Crystal & Symmetry & Case & Theory & Calculated band gap [eV] \\
\hline
AgAl2Co(100) & I-4m2 & 11.0 Å thick film & LDA & 0.0 \\
AlGe2O6Ta & R3 & - & HSE06 & 3.0 \\
PtPu(001) & Cmcm & 4.2 Å thick film & LDA & 0.0 \\
In3N2P & Imm2 & (100) surface, 7.4 Å film & HISS & 1.8 \\